freestanding (-111)-oriented monoclinic ZrO2 (P21/c) thin film with a thickness of 6 cation layers, 2×1 cell, bare, 2 Y and 1 V_O per 89 Å² cell with Y substituted for Zr, dopants in the middle layers by r2SCAN+rVV10 (remark: not checked against measurements) => average ECN of Y 6.3, mean distance from Y to its bonded neighbours 2.255 Å, average net Bader charge per Y atom 2.23 e, Y–Y nearest-neighbour separation 3.52 Å, d_min(Y–V_O) 2.04 Å, mean bond-vector change far from the dopant atoms 0.03 Å
unsupported (110) slab of rutile GeO2 (space group P42/mnm) containing 6 cation layers, 2×1 cell, bare faces, 2 yttrium in place of germanium and 1 oxygen vacancy per 36 Å² cell, dopants in the first cation layer from the surface by r2SCAN+rVV10 (remark: not checked against measurements) => average ECN of Y 5.85, mean distance from Y to its bonded neighbours 2.247 Å, average net Bader charge per Y atom 2.23 e, Y–Y nearest-neighbour separation 3.02 Å, d_min(Y–V_O) 1.28 Å, mean bond-vector change far from the dopant atoms 0.01 Å